Computed values

| formula | symmetry | system | theory | remark | result |
|---|---|---|---|---|---|
| tetragonal In₂Ir₂La | No. 139 | - | DFT-PBEsol | - | lowest ω_opt(Γ) (< 0 if imaginary) 66.36 cm-1 |
| orthorhombic AlIn₂ScN₄ | No. 38 | Cd dopant on a Sc site, on 1 of 4 sublattice sites | HISS | - | calculated largest energy gap near the Fermi level 1.219 eV; calculated energy gap between occupied and unoccupied states 0.806 eV; cell spin magnetic moment 1 Bohr magnetons; largest single-site spin moment (m_max) 0.354 Bohr magnetons |
| triclinic ZnTi₈Sb₂ | No. 2 | neutral Ti vacancy defect (site 2 of 4), 33-atom supercell, elemental reference states | DFT-HSE06 | doubtful: it includes the strain energy of another functional's geometry | formation energy E_f 1.6 eV |
| tetragonal TiZr₂C₃ | No. 139 | neutral H at an interstitial site, supercell of 30 atoms | DFT (LDA) | - | average DOS within approximately ±0.4 eV of the Fermi level 0.184 states/eV per atom |
| cubic Sr₃SbBr₃ | No. 221 | neutral Sr vacancy defect, 28-atom supercell, elemental reference states | vdW-DF-cx | - | formation energy E_f 4.8 eV |
| CuGeAsS | R3m | Si substituting for Ge, 1 in 13 | PET-OMAD-S (machine-learned potential) | - | substitution energy -0.3 eV |
| rhombohedral SnScO₂ | No. 166 | (11-20) surface plane, film thickness 9.6 Å | DFT-r2SCAN | - | mean NN distance 2.085 Å; z_max − z_min of the slab's atomic positions 7.841 Å; minimum distance between any two atoms 1.990 Å |
| In₄SeS₃ | - | 2D form | DFT-r2SCAN | doubtful: the cell and its end members may not have kept one structure | mixing enthalpy ΔH_mix with respect to InSe and InS in the same 2D structure 2.652 meV atom⁻¹ |
| rhombohedral AlZn₂AgLa₄ | No. 166 | Ga dopant on an Al site, on 1 of 4 sublattice sites | DFT-PBEsol | - | substitution energy -0.5 eV |
| monoclinic AlGa₃N₃As | No. 6 | - | PET-OMAD-S (machine-learned potential) | - | cell volume per atom 13 Å^3/atom |
| cubic Fe₂Mg | No. 227 | Pb dopant on a Mg site, on 1 of 8 sublattice sites | HISS | - | average DOS within approximately ±0.4 eV of the Fermi level 0.333 states/eV per atom; spin polarization around the Fermi energy -38.64 %; cell spin magnetic moment 42.18 Bohr magnetons; largest single-site spin moment (m_max) 2.934 Bohr magnetons |
| InGa3Al4As8 | Pm | neutral As vacancy (site 7 of 8), 64-atom cell | r2SCAN+D4 | - | cell spin magnetic moment 1 Bohr magnetons; largest single-site spin moment (m_max) 0.092 Bohr magnetons |
| rhombohedral CuK₂Rb₃Sb₂ | No. 166 | Ba dopant on a Rb site (next to 3 Cu, 4 K, 4 Rb and 3 Sb), on 1 of 12 sublattice sites | DFT-HSE06 | doubtful | substitution energy 0.3 eV |
| rhombohedral AlGa₂Ca₄ | No. 166 | neutral Ca vacancy defect (11-fold site), supercell of 28 atoms | DFT-r2SCAN | - | average outward displacement of the defect's nearest neighbors -0.294 Å; greatest distance moved by any host atom 2.168 Å |
| hexagonal IrCr | No. 187 | (11-20) surface plane, film thickness 12.0 Å | TM | - | average DOS within approximately ±0.2 eV of the Fermi level 1.024 states/eV per atom |
| KInTe2 | I4/mcm | (100) surface, 4.3 Å film | DFT-HSE06 | - | surface energy per unit area 0.2 J/m^2 |
| tetragonal In₂Ca₄O | No. 141 | Mg dopant on a Ca site (13-fold site), on 1 of 16 sublattice sites | optB88-vdW | - | average DOS within approximately ±0.4 eV of the Fermi level 0.313 states/eV per atom |
| trigonal InSbSe₃ | No. 156 | 2D form, number of layers: 3 | HLE17 | doubtful | electron affinity χ 5.6 eV |
| MgHgZnTe3 | Cm | - | DFT-PBEsol | without LO-TO splitting | ω_max(Γ) 253 cm-1 |
| monoclinic Na₄H₄Cl₅F₃ | No. 8 | - | DFT-HSE06 | - | calculated band-gap energy 6.3 eV |
| Hf3Zr3GaBi2 | P-62m | (10-10) surface, 6.6 Å film | DFT-r2SCAN | - | work function φ 3.7 eV |
| cubic NiUBa₂O₆ | No. 225 | - | PBEsol+SOC | - | largest single-site spin moment (m_max) 1.445 Bohr magnetons; maximum on-site orbital magnetic moment (absolute value) 0.193 Bohr magnetons |
| tetragonal PdGd₂BaO₅ | No. 127 | (101) surface plane, film thickness 4.4 Å | DFT-r2SCAN | - | surface energy per unit area 1.2 J/m^2 |
| monoclinic CaWO₄ (calcium wolframate) | No. 15 | Ta dopant on a Ca site, on 1 of 4 sublattice sites | DFT-r2SCAN | doubtful: the moment doesn't fit the electron count, so bands are partly filled on this k-mesh | cell spin magnetic moment 2.542 Bohr magnetons; largest single-site spin moment (m_max) 0.685 Bohr magnetons |